crystal & symmetry & system & functional & remark & result & measured \\
\hline
AgZn$_4$ & #71 & - & r2SCAN & - & volume 15 Å³ per atom & - \\
(100) AlCaMgZn$_2$ surface & #119 & film thickness 8.4 Å & MVS & - & work function 3.5 eV & - \\
(100) AgAu$_3$Sn$_2$ surface & #63 & film thickness 12.0 Å & HSE06 & doubtful: it includes the strain energy of another functional's geometry & surface energy 0.5 J/m² & - \\
CaZrO$_3$ (calcium zirconate) & #148 & (10$\bar{1}$1) slab, film thickness 9.2 Å & PBEsol & - & ionization potential 5.2 eV & - \\
rhombohedral BiFeO3 & R3c & - & r²SCAN+rVV10 & - & largest spin moment on one atom 3.874 μB & ordered moment = 3.7 μB (perovskite, for Fe, neutron diffraction) \\
Ca$_2$Ga$_7$Ge & #115 & neutral Ga interstitial, calculated in a cell of 30 atoms & r2SCAN & - & density of states within about 0.4 eV of the Fermi level 0.287 states/eV per atom & - \\
B$_4$UW & #65 & - & MS0 & doubtful & largest spin moment on one atom 0.724 μB & - \\
Al$_4$ScW$_2$ & #139 & Al-site Sn, 1/16 substitution & rSCAN & - & density of states within about 0.4 eV of the Fermi level 0.443 states/eV per atom & - \\
(10$\bar{1}$0) InTi$_5$ surface & #189 & film thickness 4.4 Å & HSE06 & - & theoretical band gap 0.0 eV & - \\
(010) Cd$_2$CuGaS$_4$ surface & #8 & film thickness 9.7 Å & r²SCAN+D3(BJ)-ATM & - & surface energy 0.5 J/m² & - \\
(111) alpha′-Ag$_3$In surface & - & film thickness 4.8 Å & HSE06 & doubtful: it includes the strain energy of another functional's geometry & surface energy 0.6 J/m² & - \\
FeZnSn2O6 & R3 & Co substituting for Fe, 1 in 4 & r2SCAN & doubtful: the cells may differ in a second way, such as a distortion that only some of them made, so their differences needn't come from the stated change & density of states within about 0.4 eV of the Fermi level 0.121 states/eV per atom; spin polarisation near the Fermi level -90.55 %; net spin moment of the cell 15.22 μB; largest spin moment on one atom 3.561 μB & - \\
GaS (gallium(II) sulfide) & #12 & atomically thin sheet, layer count 3 & rVV10 & - & electron affinity 4.3 eV & - \\
C$_2$N$_4$NbTi$_5$ & #156 & neutral antisite Nb on the Ti sublattice (site 4 of 5), calculated in a cell of 48 atoms & r2SCAN & doubtful: the cells may differ in a second way, such as a distortion that only some of them made, so their differences needn't come from the stated change & largest shift of a host atom 0.121 Å & - \\
(110) GeLaRh surface & #109 & film thickness 4.6 Å & HISS+SOC & - & theoretical band gap 0.0 eV & - \\
AuCMn$_2$ & #194 & neutral missing C atom, calculated in a cell of 32 atoms & r2SCAN & - & mean outward shift of the defect site's first shell of neighbours 0.046 Å; largest shift of a host atom 0.064 Å & - \\
AuCu$_3$Zn$_4$ & #123 & Zn-site Sn, 1/16 substitution & EV93 & - & density of states within about 0.4 eV of the Fermi level 0.244 states/eV per atom & - \\
Ru$_5$V & #1 & - & r2SCAN & - & density of states within about 0.4 eV of the Fermi level 0.892 states/eV per atom & - \\
Au$_6$Ga$_4$Sr & #187 & neutral missing Au atom (4-fold site), 33-atom cell, chemical potentials of the pure elements & PET-OMat-S (machine-learned potential) & - & formation energy 0.7 eV & - \\
YbRh$_2$Si$_2$ (ytterbium rhodium silicide) & #139 & - & PBEsol & - & density of states within about 0.4 eV of the Fermi level 2.375 states/eV per atom & - \\
Cu$_2$HfSe$_4$Tl$_2$ & #12 & neutral missing Cu atom, calculated in a cell of 27 atoms & HSE06 & doubtful: the run may have ended in a false, metastable or unconverged electronic or spin state & theoretical widest gap near the Fermi level 0.894 eV; theoretical gap between filled and empty levels 0.000 eV & - \\
BaScAs & P4/nmm & (101) surface, 4.0 Å film & HSE06 & - & density of states within about 0.2 eV of the Fermi level 1.144 states/eV per atom & - \\
(001) Hf$_2$N$_2$Ti surface & #12 & film thickness 22.5 Å & r2SCAN & - & mean distance to the nearest neighbour 2.084 Å; distance between the film's outermost nuclei 21.20 Å; shortest distance between two atoms 1.883 Å & - \\
Mg2CdZnO4 & I-42m & (100) surface, 9.4 Å film & PBEsol & - & ionization potential 6.1 eV & - \\